When H_i in the interfacial region of SiO<sub>2</sub> on Si(110) (depth 1.5 Å in Si (interface 1), bonded to 2 Si in charge state +1 and to 1 Si in charge state -1) is calculated with DFT-r2SCAN (remark: one site in one model; one charge is only metastable; the same calculation in HSE06 missed its lab check), the +1/0 trap level above the silicon valence band edge is 0.99 eV.